Computed values

formula  case  theory  remark  ionization potential [eV]
V2Sn3O8  nanosheet  r2SCAN+rVV10  -  5.92
SnS2  nanosheet  r²SCAN  -  7.13
WS2  nanosheet, both in-plane lattice constants changed by +2%  GGA-PBE  -  5.61
AlCrBr6  nanosheet, fixed CrFeBr6 cell  GGA-PBE  -  6.57
Bi4Sb2Te9  nanosheet  GGA-PBEsol  -  5.17
BiSbTe3  nanosheet, both in-plane lattice constants changed by +2.4%  PBEsol+D3(BJ)  -  5.14
MoTiWS6  nanosheet  PW91  -  6.20
InSbTe3  nanosheet, both in-plane lattice constants changed by +1.6%  GGA-PBEsol  doubtful  5.33
ZrSSe  nanosheet, both in-plane lattice constants changed by -1.5%  HSE06@PBE  -  6.24
Ga2SeS  nanosheet  HSE06@PBE  doubtful  6.64
MoWTe4  nanosheet  rev-vdW-DF2  -  4.16
GeS  sheet, +2% biaxial strain in its plane  LAK  doubtful: it relaxed to a cell whose proportions differ from the given one's by over 8%  5.40
SnO2  nanosheet, uniaxial strain εyy = +2%, y in-plane and ⊥ shortest lattice vector  vdW-DF2  -  8.55
ReMo2NbS8  nanosheet, both in-plane lattice constants changed by +2%  GGA-PBE  -  5.42
AsSbSTe2  nanosheet, both in-plane lattice constants changed by -1.5%  AM05  doubtful  5.59
GaTe  sheet, -0.5% biaxial strain in its plane  PBE0@PBE  -  5.57